{"formula": "monoclinic BaSr₂OsO₆(O₂)", "sg": "#10", "xc": "DFT-r2SCAN", "formation energy [eV atom⁻¹]": -2.10}
{"formula": "monoclinic TeCl", "sg": "#12", "xc": "r2SCAN+rVV10", "formation energy [eV atom⁻¹]": -0.49}
{"formula": "monoclinic praseodymium molybdenum oxide PrMoO₄", "sg": "#15", "xc": "r2SCAN+U", "formation energy [eV atom⁻¹]": -2.82}
{"formula": "tetragonal intermetallic FeZn", "sg": "#139", "xc": "DFT-r2SCAN", "formation energy [eV atom⁻¹]": 0.00}
{"formula": "tetragonal Y₄PS₃", "sg": "#139", "xc": "DFT-r2SCAN", "formation energy [eV atom⁻¹]": -2.22}
{"formula": "Mg2Ir5GaB2", "sg": "P4/mbm", "xc": "DFT-r2SCAN", "formation energy [eV atom⁻¹]": -0.58}
{"formula": "cubic intermetallic LiY₂Os", "sg": "#225", "xc": "DFT-r2SCAN", "formation energy [eV atom⁻¹]": -0.20}
{"formula": "Rb2LiVTe4", "sg": "Fddd", "xc": "r2SCAN+rVV10", "formation energy [eV atom⁻¹]": -0.89}
{"formula": "K2TiTeS2", "sg": "Cmcm", "xc": "r2SCAN+rVV10", "formation energy [eV atom⁻¹]": -1.47}
{"formula": "tetragonal intermetallic Sc₄OsGa₃", "sg": "#123", "xc": "DFT-r2SCAN", "formation energy [eV atom⁻¹]": -0.66}
{"formula": "hexagonal ordered ScAs₀.₅P₀.₅", "sg": "#194", "xc": "DFT-r2SCAN", "formation energy [eV atom⁻¹]": -1.60}
{"formula": "Rb2PbNiF6", "sg": "Fm-3m", "xc": "r2SCAN+U", "formation energy [eV atom⁻¹]": -2.67}